Calculated properties

When the reaction AlMe2* → AlMe* + Me* (further dissociation; following AlMe3 → AlMe2* + Me*; the grafted Al is bonded to three N and one Si of the surface) on bare β-Si3N4(0001) (1.50 nm² cell) is calculated with RPBE//r²SCAN+rVV10 (remark: not checked against measurements; a ligand had already left the adsorbed group, unlike in the equation; a lower path may exist; the starting fragment isn't quite the equation's), the activation barrier is 1.23 eV and the reverse barrier is 0.84 eV.
We ran DD-PBE0 on HSE06 geometries on substitutional Os on the Si site (Os_{Si}) in 4H-SiC (4H polytype, charge +1, spin 1/2, on the quasi-cubic site of Si, about Cs symmetry, nucleus: Si with 4 C at 1.87 to 1.91 Å, 3.09 Å from the atom with the most spin, mean of 2 alike) (remark: the isotropic part lacks core polarization) and found that its isotropic ²⁹Si hyperfine coupling a is -34.9 MHz and its axial ²⁹Si hyperfine coupling b (A∥ = a + 2b) is -3.99 MHz.
We ran HSE06 on substitutional Cu on the Al site (Cu_{Al}) in cubic AlP (remark: this method missed its lab check on levels) and found that its emission width at 300 K (electron capture at charge -1) is 0.24 eV.
When inward diffusion of F at the Co/Si-terminated CoSi2(110) surface (the most weakly bound atom of an adsorbed layer of 4.9 F atoms/nm² (4 per cell), with the others left on the surface, from its most stable site on the surface to that up to 2.15 Å deep) is calculated with BEEF-vdW on rescaled rev-vdW-DF2 geometries (remark: not checked against measurements), the overall barrier (without zero-point energy) is 4.18 eV.
We ran RPBE//rev-vdW-DF2 on H abstraction from H2O* forming OH* and H* on Rh(111) functionalized with 1.9 acac per nm² (1.57 nm² cell, acac: acetylacetonate) (remark: any barrier to entering the layer is left out) and found that its energy of the transition state relative to the gas-phase reactant is 0.90 eV.
We ran PBEsol ΔSCF on r²SCAN+rVV10 geometries on an Ir atom (bonded to 5 C, and to O and 3 Ir of the surface) of intact adsorbed (1,3-cyclohexadiene)(methylcyclopentadienyl)iridium on Ir(111) slab with a p(2×2) array of O adatoms in threefold fcc positions (¼ monolayer) (0.98 nm⁻² coverage) (remark: not checked against measurements; partly dissociated, with a bond stretched by over 18%; a bond of the surface opens; less sure for a transition metal in a compound) and found that its core-level Ir 4f7/2 binding-energy shift (relative to Ir bonded to 9 C in gaseous Ir(MeCp)(chd), after adding the adsorbate-free surface's work function) is 0.23 eV.
When a bilayer of GaSe-type In2SSe (S-In-In-Se from the bottom) on InSe in AbbA CbbC stacking (sites lettered from the bottom, anions in capitals, strained to a common lattice) is calculated with LDA (remark: not checked against measurements), the valence band maximum relative to the vacuum above is -5.752 eV and the conduction band minimum relative to the vacuum above is -4.687 eV.
We ran r2SCAN on a pair of substitutional Ni and P atoms on the Cu sublattice of Cu (space group Fm-3m, No. 225) (supercell of 108 sites, pair distance 4.39 Å, ideal sites 4.37 Å apart, 2 shared host neighbours) and found that its change in the relaxation volume on pairing is -0.1 Å³, its largest displacement of a host atom is 0.04 Å, its Bader charge of Ni is -0.06 e, its shortest Ni-Cu distance is 2.51 Å, its displacement of Ni off the lattice site is 0.01 Å and its Bader charge of P is -0.57 e.
We ran HSE06 on r²SCAN geometries on an O atom (bonded to 3 Ga; 3.85 Å from the defect) at an O vacancy (charge +2; the missing O was bonded to 2 Ga and 1 Zn; nearest metals Zn at 1.7 Å, Ga at 2.2 Å, Ga at 2.6 Å, Ga at 3.1 Å and Zn at 3.1 Å) in amorphous Ga-Zn oxide (Ga:Zn = 2:1) (remark: such values missed their lab check; a learned potential made the glass; includes a lasting rearrangement of the glass) and found that its quadrupole coupling C_Q of ¹⁷O is 6.10 MHz.
We ran r2SCAN on nickel substituting for tungsten at the (211) twin boundary in C11b WSi2 (area per solute atom of 0.85 nm²) (remark: not checked against measurements) and found that its Rice-Wang change in the work of separation per solute atom (negative if embrittling) (solute at its most stable site on either fracture surface) is -1.83 eV, its change in the work of separation per area (solute at its most stable site on either fracture surface) is -0.34 J/m² and its free-surface segregation energy from a substitutional site in bulk WSi2 (negative if bound) (solute at its most stable site on either fracture surface) is -2.70 eV.
We ran PBE0-D3(BJ) on r²SCAN+rVV10 geometries on the reaction La-O + H2 → La-H + H-O of one molecule with one La-O bond in LaAlO3 in the amorphous state (at one representative 2.64 Å La–O bond, attacked La coordinated by 7 O, leaving O by 2 Al and 1 La at 92° and 113° to that bond) (remark: barely checked against measurements; a learned potential made the glass; other bonds change too; probably about 0.2 eV too low, to judge by coupled cluster on molecules; the search is unsure in glasses with a metal; the attacked bond doesn't fully break) and found that its transition-state energy (relative to the free gas and the empty glass) is 1.81 eV and its activation barrier (from the molecule's lowest state beside the bond) is 1.70 eV.
We ran TASK on r²SCAN geometries on GaSb (F-43m) with a substitutional tin concentration of 1.1×10²¹ cm⁻³ (6.25% of the gallium sublattice) (neutral dopant repeated periodically, cell clamped at the dopant-free r2SCAN+rVV10 lattice, SO coupling ignored) (remark: not checked against measurements; the sampled k-points may miss some valleys) and found that its Fermi level above the conduction band edge (undoped host with as many electrons in jellium) is 0.682 eV.
We ran HSE06 on an adatom of Al on the S face of free-standing Janus 2H-MoSSe monolayer (remark: such sites, shapes and spins missed their lab check) and found that its height of the Al atom above the sheet's outer atomic plane (charge 0) is 1.77 Å, its Bader charge of the Al atom (charge 0) is 0.98 e, its net spin moment (charge -1) is 2 μB, its distance from the Al atom to its nearest neighbour, S (charge -1) is 2.51 Å, its height of the Al atom above the sheet's outer atomic plane (charge -1) is 1.71 Å and its Bader charge of the Al atom (charge -1) is 0.95 e.
We ran PBEsol on rescaled r²SCAN geometries on (111) cleavage through a layer of interstitial B in Al (space group Fm-3m, No. 225) (Γ_B = 3.63 nm⁻² (1 per 4 primitive 2D cells), cell charge q = 0, cleaved between atomic planes spaced by 2.30 Å) (remark: not checked against measurements) and found that its change in the rigid work of separation per B atom (from the pure crystal's) is 1.05 eV, its peak traction (in rigid separation, estimated at r2SCAN's peak opening) is 16.1 GPa and its relative change in the peak traction (from the pure crystal's, estimated at r2SCAN's peak opening) is 32.7 %.
When substitutional Mg on the Ga site adjacent to substitutional Fe on the Ga site (Mg_{Ga}–Fe_{Ga}) in β-Ga2O3 (charge 0, spin 2, on the Ga site with 6 O at a mean 2.00 Å and the Ga site with 6 O at a mean 2.00 Å, about C1 symmetry, nucleus: O with 2 Ga at 1.87 to 1.99 Å and 1 Fe at 1.89 Å, 1.89 Å from the atom with the most spin) is calculated with HSE06, the isotropic ¹⁷O hyperfine coupling a is -8.62 MHz, the axial ¹⁷O hyperfine coupling b (A∥ = a + 2b) is -2.43 MHz, the quadrupole coupling eQVzz/h of ¹⁷O is 5.56 MHz, the field-gradient asymmetry η is 0.65, the net spin on the atom (in its Voronoi cell) is 0.040 electrons and the net s spin on the atom (in its PAW sphere) is 0.004 electrons.
When H at an interstitial site in amorphous In-Hf oxide (In:Hf = 5:1 at. ratio) (electron chemical potential at the CBM, ½H2 as the reservoir) is calculated with HISS (remark: a learned potential made the glass; not checked against measurements), the standard deviation over samples of the formation energy at the most stable site (charge +1) is 0.17 eV and the standard deviation over samples of the formation energy at the most stable site (charge -1, counting only the hydride at -1) is 0.16 eV.
When the reaction MoOCl3* → MoCl3* + O* on Mo(110) precovered with 3.6 C2H5 per nm² (1.12 nm² cell) is calculated with optB88-vdW//rev-vdW-DF2 (remark: the same calculation in rev-vdW-DF2 missed its lab check on clean surfaces' barriers; it may split as it lands; the layer rearranges into a higher form than its reference, and a lower one may exist; only an estimate, as no saddle converged), the activation barrier from the adsorbed reactant is 0.32 eV.
When substitutional Te on the As site adjacent to substitutional C on the As site (Te_{As}–C_{As}) in GaAs (charge 0, Cs symmetry, atom: the defect's C, with 4 Ga as neighbours) is calculated with r2SCAN, the single-atom (Einstein) wavenumber (stiffest axis, with all other atoms held) is 570 cm-1, the single-atom (Einstein) wavenumber (middle axis, with all other atoms held) is 547 cm-1 and the single-atom (Einstein) wavenumber (softest axis, with all other atoms held) is 538 cm-1.
We ran harmonic transition-state theory on rev-vdW-DF2 on the reaction Al(N(CH3)2)2* + RuCl2(CO)3* → Al(N(CH3)2)2Cl* + RuCl(CO)3* on Al/Ru-terminated RuAl(110) (remark: this method missed its lab check on barriers; the barrier may be too low, as DFT didn't follow the whole path) and found that its log10 of the forward rate constant in s⁻¹ (200 °C, per site at unit coverages) is 7.2, its log10 of the forward rate constant in s⁻¹ (300 °C, per site at unit coverages) is 8.1, its log10 of the forward rate constant in s⁻¹ (400 °C, per site at unit coverages) is 8.7 and its log10 of the backward rate constant in s⁻¹ (300 °C, per site at unit coverages) is -0.7.
We ran RPBE ΔSCF on r²SCAN+rVV10 geometries on a surface Ru atom (bonded to O and 9 Ru, and to C of the adsorbate; 1.0 Å below the adsorbate-free surface's top heavy atom; one of 2 alike) beside reacted ZnEt2 (split into C2H5Zn (on Ru) and C2H5 (on Ru)) on Ru(0001)-(2×2) with 0.25 ML of O in hcp sites (0.57 nm⁻² coverage) (remark: its lab check passed, but had no case like this; other products may be lower) and found that its core-level Ru 3d5/2 binding energy (from the Fermi level, calibrated to one measured line) is 280.15 eV and its core-level Ru 3d5/2 binding-energy shift (relative to the substrate's own line) is 0.15 eV.
When IrSi (space group Pnma, No. 62) (MnP-type, b < a < c, (001)[010] shear, all other stress components relaxed) is calculated with r2SCAN, the distance between the Ir-Si neighbours that the load stretches most (at 13% shear strain) is 2.676 Å, the distance between the Ir-Si neighbours that the load stretches most (at 14% shear strain) is 2.716 Å and the distance between the Ir-Si neighbours that the load stretches most (at 17.5% shear strain) is 2.796 Å.
We ran r2SCAN on an In atom (bonded to 6 O; to 5 O without the defect; 4.00 Å from the defect) at an O vacancy holding two H (charge 0; as two H on metals; the missing O was bonded to 3 In and 1 Ga; nearest metals Ga at 1.8 Å, In at 2.3 Å, In at 2.4 Å, In at 2.5 Å and In at 3.6 Å) in In-Ga-Zn oxide (amorphous, 10:1:1 metal atomic ratio) (remark: not checked against measurements; a learned potential made the glass; includes a lasting rearrangement of the glass; with the core hole its sign may differ) and found that its initial-state In 1s binding-energy shift (relative to its element's mean in the defect-free film) is 0.19 eV and its initial-state In 1s binding-energy shift (relative to the same atom without the defect) is 0.10 eV.
We ran r²SCAN-D4//ωB97X-D3(BJ) on the gas-phase protolysis AlF3 + CH3SH → Al(CH3S)F2 + HF and found that its reaction enthalpy at 298 K is 72.6 kJ/mol.
We ran PBEsol on r²SCAN geometries on Zn migration by the interstitial mechanism in ZrSi2 (space group Cmcm) (axes c < a < b) (remark: not checked against measurements) and found that its migration barrier (within the (010) plane) is 1.54 eV, its upper bound on the migration barrier (in all three dimensions) is 4.30 eV and its solution energy at the highest saddle (against bulk Zn) is 3.63 eV.